Computed values

Crystal	Symmetry	System	Theory	Remark	Result
Ga8N7P	Cm	neutral N vacancy (site 4 of 5), 32-atom cell, from the pure elements	optB86b-vdW	doubtful: it includes the strain energy of another functional's geometry	defect formation enthalpy ΔH$_f$ 2.9 eV
Pb$_3$SeTe$_2$	Pmmn, orthorhombic	-	GGA-PBEsol	-	enthalpy of formation -0.4 eV per atom
Sr$_2$Mg$_2$Sb$_3$	P$\bar{1}$, triclinic	V$_{\mathrm{Mg}}^{0}$ (site 2 of 2), 28-atom cell, from the pure elements	r²SCAN+rVV10	doubtful: it includes the strain energy of another functional's geometry	defect formation enthalpy ΔH$_f$ 2.5 eV
BaPtPdIn$_2$	P4/nmm, tetragonal	(100) surface plane, 4.7 Å film	GGA-PBEsol	-	E$_{surf}$ 0.7 J/m2
La$_3$ScI$_4$Br$_4$	Cm, monoclinic	-	vdW-DF-C09	-	calculated energy band gap 0.0 eV
Ba$_2$AuCu	R3m, rhombohedral	(11$\bar{2}$0) surface plane, 4.5 Å film	r²SCAN	-	E$_{surf}$ 0.5 J/m2
Rb2KMnF6	I4/m	S substituting for F (4-fold site), 1 in 18	r²SCAN	-	substitution energy E$_{sub}$ 4.2 eV
Ta3Nb3Co4Cu2	I4/mmm	-	AM05	doubtful: it includes the strain energy of another functional's geometry	enthalpy of formation 0.0 eV per atom
Au2GeO3	Cc	-	r²SCAN	doubtful: two programs disagree under PBEsol	enthalpy of formation -0.7 eV per atom
Li$_2$MgGeTe$_4$	I$\bar{4}$, tetragonal	Sb$_{\mathrm{Te}}$, 1 in 16	r²SCAN+D3(BJ)-ATM	doubtful: it includes the strain energy of another functional's geometry	substitution energy E$_{sub}$ 1.8 eV
V$_2$Se$_3$	P$\bar{1}$, triclinic	(010) surface plane, 13.2 Å film	r²SCAN	not the ground state	average nearest-neighbor distance 2.464 Å; film thickness t from the outermost nuclear positions 13.27 Å; minimum interatomic distance 2.354 Å
CuSnSb	P3m1, trigonal	(11$\bar{2}$0) surface plane, 4.0 Å film	r²SCAN	doubtful	DOS within ~0.2 eV of E$_F$ 0.589 states/eV per atom